Calculated properties

scalar-relativistic r2SCAN gives an isolated pair of neutral Co and As atoms (lowest electronic state found, relative to the separate atoms) (remark: not checked against measurements) a V(r = 0.6 Å) of 780.0 eV, a V(r = 0.7 Å) of 458.5 eV and a V(r = 0.8 Å) of 273.2 eV.
scalar-relativistic MP2 gives the beryllium–chlorine neutral-atom pair in isolation (lowest electronic state found, relative to the separate atoms) (remark: not checked against measurements) a V(r = 0.3 Å) of 770.0 eV, a V(r = 0.35 Å) of 541.2 eV, a V(r = 0.4 Å) of 388.2 eV, a V(r = 0.45 Å) of 284.5 eV, a V(r = 0.5 Å) of 213.5 eV and a V(r = 0.6 Å) of 129.1 eV.
scalar-relativistic ωB97M-V predicts that the carbon–strontium neutral-atom pair in isolation (lowest electronic state found, relative to the separate atoms) (remark: not checked against measurements) has a V(r = 0.4 Å) of 954.6 eV, a V(r = 0.45 Å) of 692.0 eV, a V(r = 0.5 Å) of 514.6 eV, a V(r = 0.6 Å) of 302.6 eV, a V(r = 0.7 Å) of 185.5 eV and a V(r = 0.8 Å) of 113.4 eV.
scalar-relativistic LDA gives the oxygen–tantalum neutral-atom pair in isolation (lowest electronic state found, relative to the separate atoms) (remark: not checked against measurements; lacks spin-orbit coupling, which matters here) a V(r = 1.4 Å) of -6.364 eV and a V(r = 1.5 Å) of -8.850 eV.